Within RPBE + transition-state theory with r2SCAN vibrations, Al6Re in Cmcm (0.2 at.% excess Al) (remark: the same calculation in r2SCAN missed its lab check on diffusion in compounds; a lower path may exist) is found to have a local Arrhenius slope −k<sub>B</sub> ∂ln D/∂(1/T) at 300 °C for net-transport, non-tracer D of Al along c of 1.61 eV, a log10 of the mass-transport (non-tracer) diffusion coefficient of Al along the c axis in cm²/s at 100 °C of -23.4, a log10 of the mass-transport (non-tracer) diffusion coefficient of Al along the c axis in cm²/s at 300 °C of -15.9 and a log10 of the mass-transport (non-tracer) diffusion coefficient of Al along the c axis in cm²/s at 400 °C of -13.8.